Calculated properties

Re4SeTe7 (P3m1), on the lattice of W4SeTe7; GGA-PBEsol; maximum local spin moment 0.136 μ_B